{"compound": "MgO₂Zn", "system": "(001)-oriented film, about 12 Å thick ({110} on the underlying cubic axes), with Cu for the outermost Zn", "method": "LDA", "theoretical band gap [eV]": 0.00}
{"compound": "N₄TaZr₄", "space_group": "I4/m, #87", "method": "r²SCAN+SOC", "formation energy [eV per atom]": -1.67}
{"compound": "MoNbS₆V", "system": "neutral sulfur-site vacancy (next to 1 Mo and 2 Nb) in a sheet, 27-atom cell", "method": "r2SCAN", "height between the outermost atoms [Å]": 3.227, "mean outward shift of the defect site's first shell of neighbours [Å]": -0.030, "largest shift of a host atom [Å]": 0.096}
{"compound": "AgAl₂AuSc₂", "space_group": "P3, #143", "method": "HSE06", "density of states within about 0.4 eV of the Fermi level [states/eV per atom]": 0.235}
{"compound": "S₅Se₃Zn₈", "space_group": "Pmm2, #25", "system": "neutral selenium-site vacancy (site 2 of 2), 32-atom cell, from the pure elements", "method": "r2SCAN", "formation energy [eV]": 3.72}
{"compound": "calcium nitride", "space_group": "R3̄c, #167", "system": "(101̄0) surface plane, 5.3 Å film", "method": "HSE06", "ionization potential [eV]": 2.71}
{"compound": "thallium astatide", "space_group": "Fm3̄m, #225", "system": "(001) surface plane, 10.5 Å film", "method": "PBEsol+SOC", "electron affinity [eV]": 3.63}
{"compound": "vanadium dioxide", "space_group": "Cmcm, #63", "method": "optB88-vdW", "net magnetic moment [μB per atom]": 0.33}
{"compound": "C₂NbTa₂W", "space_group": "P3m1, #156", "system": "(112̄0) surface plane, 4.6 Å film", "method": "vdW-DF3-opt2", "work function [eV]": 3.92}
{"compound": "Ga₃N₂Y₇", "space_group": "P2/m, #10", "system": "indium-for-gallium substitution (12-fold site), 1 in 6", "method": "r2SCAN", "density of states within about 0.4 eV of the Fermi level [states/eV per atom]": 0.387}
{"compound": "AsCd₂P₃Si₂", "space_group": "C2, #5", "system": "tin-for-silicon substitution, 25% Sn", "method": "OFR2", "theoretical widest gap near the Fermi level [eV]": 1.231, "theoretical gap between filled and empty levels [eV]": 1.231}
{"compound": "CoGe₂NiSc", "space_group": "I4̄m2, #119", "method": "PBEsol", "lattice constant a [Å]": 3.816, "lattice constant c [Å]": 9.960, "density [g/cm³]": 7.050, "mean distance to the nearest neighbour [Å]": 2.429, "shortest distance between two atoms [Å]": 2.297}
{"compound": "Nb₆Ta₂Ti", "space_group": "C2/m, #12", "system": "(001) surface plane, 5.0 Å film", "method": "PBEsol", "density of states within about 0.2 eV of the Fermi level [states/eV per atom]": 1.449}
{"compound": "AsMgNi₂O₆", "space_group": "R3, #146", "system": "tellurium-for-arsenic substitution, 1 in 4", "method": "OFR2", "remark": "doubtful: it includes the strain energy of another functional's geometry", "substitution energy [eV]": 1.00}
{"compound": "Ba3ZrFe2O9", "space_group": "P-3m1", "system": "K substituting for Ba (site 2 of 2), 1 in 9", "method": "r²SCANh", "remark": "doubtful: the cells may differ in a second way, such as a distortion that only some of them made, so their differences needn't come from the stated change", "theoretical widest gap near the Fermi level [eV]": 1.200, "theoretical gap between filled and empty levels [eV]": 1.200, "largest spin moment on one atom [μB]": 3.951}
{"compound": "Cd₂Hg₃S₅TeZn", "space_group": "P1, #1", "method": "PBEsol", "remark": "doubtful: the gap is so narrow that the bands may be inverted", "mean electron effective mass [electron masses]": 0.04}
{"compound": "CaSe₂Y", "space_group": "R3̄m, #166", "method": "HISS", "density of states within about 0.4 eV of the Fermi level [states/eV per atom]": 0.313}
{"compound": "FMnO₃Sr₂", "space_group": "P4/nmm, #129", "system": "(100) surface plane, 5.7 Å film", "method": "HSE12s", "remark": "not the ground state", "net magnetic moment [μB per atom]": 0.57}
{"compound": "Ni8N", "space_group": "Fm-3m", "system": "(111) surface, 16.4 Å film", "method": "MACE-MPA-0 (machine-learned potential)", "surface energy [J/m²]": 2.41}
{"compound": "GeTe₄Zn₂", "space_group": "C2, #5", "method": "evGW0@PBEsol", "theoretical band gap [eV]": 0.71}
{"compound": "CaCuTe₃Y", "space_group": "P2₁/m, #11", "system": "(010) surface plane, 6.3 Å film", "method": "HSE12s", "electron affinity [eV]": 3.67}
{"compound": "Co₃Si", "space_group": "P6₃/mmc, #194", "system": "antimony-for-cobalt substitution, 1 in 18", "method": "r2SCAN", "substitution energy [eV]": 2.11}
{"compound": "HgIn₄P₄S", "space_group": "R3m, #160", "method": "revTPSS", "hole mass (harmonic mean over directions) [m_e]": 0.140}
{"compound": "NbNi5", "space_group": "F-43m", "system": "Mo substituting for Nb, 1 in 4", "method": "r2SCAN", "substitution energy [eV]": 1.32}